Calculated properties

| Formula | Space group | Case | Functional | Smallest eigenvalue of the HSE06 hole effective mass tensor [m₀] | HSE06-calculated hole mass m$_{h}$ along the highest-mass direction [m₀] | Assured HSE06 hole DOS effective mass [m₀] | Hole Fermi surface complexity factor (HSE06) | Assured valence-band Fermi surface complexity factor N$_{v}$*K* from HSE06 | min[E$_{VB1}$(k) − E$_{VB2}$(k)] for the top two valence bands near the VBM (HSE06) [eV] |
|---|---|---|---|---|---|---|---|---|---|
| LaAsO$_{3}$ | P2$_{1}$/m | carriers: holes | HSE06 hybrid DFT | 0.62 | 12.18 | 2.22 | 3.8 | 2.7 | 0.08 |
| zinc indium tin phosphide (ZnIn$_{2}$SnP$_{4}$) | I-42m | carriers: holes | HSE06 hybrid DFT | 0.50 | 0.58 | 0.65 | 1.4 | 1.4 | 0.03 |